Simulation summary

rev-vdW-DF2//r²SCAN+rVV10 gives (dimethylamino)trimethylsilane adsorbed on (NH2 + H)/Si(100)-(2×1) (1 NH2 and 1 H per dimer, all NH2 on the same side of the row) (1.18 nm² cell) (remark: not checked against measurements) a molecular adsorption energy (negative if bound) of -0.49 eV.
rev-vdW-DF2//r²SCAN+rVV10 predicts that tetraisopropoxohafnium adsorbed on pristine W(110) (1.48 nm² cell) (remark: this method missed its lab check on desorption) has a molecular adsorption energy (negative if bound) of -3.39 eV.
rev-vdW-DF2//r²SCAN+rVV10 gives Mo(CO)6 adsorbed on β-Si3N4(0001) with Si-H and NH surface densities of 6.0 and 6.0 nm⁻² (1.50 nm² cell) (remark: not checked against measurements) a molecular adsorption energy (negative if bound) of -0.38 eV.
rev-vdW-DF2//r²SCAN+rVV10 predicts that bis(diethylamino)silane adsorbed on bare Cu(111) (1.48 nm² cell) (remark: this method missed its lab check on desorption) has a molecular adsorption energy (negative if bound) of -1.20 eV.
r²SCAN+rVV10 gives MoCl5 adsorbed on a full inhibitor layer of pyridine (bound by pyridine → pyridine*; 2.5 per nm²) on pristine Ru(0001) (1.57 nm² cell) (remark: not checked against measurements) a molecular adsorption energy (negative if bound) of -2.66 eV.
r²SCAN+rVV10 predicts that bis(cyclopentadienyl)dimethylhafnium adsorbed on a full inhibitor layer of bis(dimethylamino)dimethylsilane (bound by SiMe2(NMe2)2 + H* → SiC4H12N* + C2H7N; 1.7 per nm²) on amorphous HfO2 with 6.7 OH per nm² (1.19 nm² cell) (remark: not checked against measurements; one patch of a glass that a learned potential made) has a molecular adsorption energy (negative if bound) of -0.62 eV.
HSE06-D3(BJ)//r²SCAN+rVV10 predicts that AlCl3 adsorbed on a full inhibitor layer of (dimethylamino)trimethylsilane (bound by SiMe3(NMe2) + H* → SiC3H9* + C2H7N; 0.7 per nm²) on methylated a-SiO2 representing SiOCH, with surface densities of 2.8 nm⁻² for Si-CH3 and 1.4 nm⁻² for OH (1.45 nm² cell) (remark: not checked against measurements; one patch of a glass that a learned potential made; the slab may have a lower form) has a molecular adsorption energy (negative if bound) of -1.24 eV.
r²SCAN+rVV10 gives MoOCl4 adsorbed on a full inhibitor layer of acetic acid (bound by AcOH → C2H3O2* + ½ H2; 5.6 per nm²) on clean TiN(100) (1.78 nm² cell) (remark: not checked against measurements; the adsorbed precursor is ionized, so this holds only at about one per cell) a molecular adsorption energy (negative if bound) of -2.25 eV.